Calculated properties

We ran r2SCAN+rVV10 on FeZr4Ru3Te4 (space group Pm, no. 6) and found that its incompressibility is 157 GPa.
When PtInSn (space group P4/nmm) is calculated with r2SCAN, the incompressibility is 107 GPa.
We ran r2SCAN on RaSrWO5 (space group Pnma, no. 62) and found that its incompressibility is 91 GPa.
When AcInO3 (space group Imma, no. 74) is calculated with r2SCAN, the incompressibility is 149 GPa.
We ran r2SCAN+rVV10 on MgTiN2 (space group R-3m, no. 166) and found that its incompressibility is 221 GPa.
We ran r2SCAN on magnesium difluoride (MgF2) (space group Pbcn, no. 60) and found that its incompressibility is 102 GPa. As measured, it has a bulk modulus of 69 GPa (α-PbO2 type).
When Y3Cu5 (space group Cmcm, no. 63) is calculated with r2SCAN, the incompressibility is 80 GPa.
We ran r2SCAN on SiO2 (space group I41/amd) and found that its incompressibility is 52 GPa. Experimentally, SiO2 (amorphous, silica glass) has a bulk modulus of 37 GPa.
We ran r2SCAN+rVV10 on LiGaSe2 (space group I-42d) and found that its incompressibility is 42 GPa.
When Na3Al2(PO4)3 (space group Ia-3d, no. 230) is calculated with r2SCAN, the incompressibility is 142 GPa.
When ScNi4As2 (space group R-3m, no. 166) is calculated with r2SCAN, the incompressibility is 152 GPa.
When PrMnB4 (space group Pbam, no. 55) is calculated with r2SCAN, the incompressibility is 165 GPa.
When TiTaAuN (space group P-3m1) is calculated with PBEsol, the incompressibility is 215 GPa.
We ran r2SCAN+rVV10 on P15S2 (space group P21/c) and found that its incompressibility is 29 GPa.
We ran r2SCAN on Be5TiN4 (space group R3m) and found that its incompressibility is 228 GPa.
We ran r2SCAN+rVV10 on NaCa4GaAs2Te3 (space group P2_1/c, no. 14) and found that its incompressibility is 43 GPa.